DFT results

| crystal | space group | case | method | remark | result | lab value |
|---|---|---|---|---|---|---|
| CuGaO$_4$Sn$_2$ | C2/m | N substitutional on O (next to 1 Ga and 3 Sn), 1 out of 16 | r2SCAN+rVV10 | - | substitution energy E$_{sub}$ 3.41 eV | - |
| CaSc4NiO8 | R3m | - | DFT-PBEsol | - | largest local spin magnetic moment μ$_{spin}$ 1.540 μ_B | - |
| Ba$_2$MgP$_2$ | Ibam | neutral Li at an interstitial site, 30-atom simulation cell, with respect to the elemental phases | PET-MAD-S 1.6 (machine-learned potential) | - | defect formation energy -0.01 eV | - |
| GeTaTi$_2$(110) slab | P4/mmm | slab thickness = 7.0 Å | HSE12+SOC | doubtful: it includes the strain energy of another functional's geometry | specific surface energy 2.08 J/m^2 | - |
| alpha-strontium metasilicate | C2/c | - | vdW-DF-C09 | doubtful: it includes the strain energy of another functional's geometry | formation energy from the elements -3.20 eV/atom | formation enthalpy -1633.9 kJ/mol, or -3.3868 eV/atom (298 K) |
| KRb₂At₃(112̄0) slab | P3̄m1 | slab thickness = 5.2 Å | rev-vdW-DF2 | - | conduction band minimum below the vacuum level 2.38 eV | - |
| PbO2 | C2/m | (110) surface, 8.8 Å film | HISS | - | E$_{vac}$ − E$_{VBM}$ 8.42 eV | - |
| ordered PbS$_{0.125}$Se$_{0.75}$Te$_{0.125}$ | Cmmm | Sb substitutional on Se (site 2 of 2), 1 out of 12 | DFT-r2SCAN | - | a 8.760 Å; cell length b 24.90 Å; length of lattice vector c 4.376 Å; mean dopant–neighbour distance over the 6 closest atoms 3.123 Å; volume change per atom 0.323 % | - |